Computed values

| crystal | space group | system | functional | result |
|---|---|---|---|---|
| zinc-blende GaP | - | migration of the Ru interstitial, q=0, unpaired electrons: 2 | hybrid DFT (HSE06) | E_m (3D) 0.91 eV |
| Nb | Im-3m | Ag migration by the vacancy mechanism, bcc, on Nb's site, paired with a vacancy of Nb | DFT (r2SCAN) | E_m (3D) 0.68 eV; energy of the highest saddle point for an impurity jump 0.68 eV; diffusion activation energy 3.29 eV; formation energy of a vacancy 2.82 eV; E_b (solute–vacancy, positive = attractive) 0.21 eV |